We ran r²SCAN+rVV10 on a surface Al atom (bonded to 9 Al, and to Pt of the adsorbate; 0.2 Å above the adsorbate-free surface's top heavy atom) beside reacted Pt(MeCp)Me3 (split into C3H9Pt (on Al) and C6H7 (on Al)) on bare Al(111) (coverage 0.91 per nm²) (remark: other products may be lower) and found that its shortest Al–Al bond length is 2.82 angstrom, its length of the longest aluminum–aluminum bond is 2.99 angstrom and its Al–Pt(ads) bond length is 2.56 angstrom.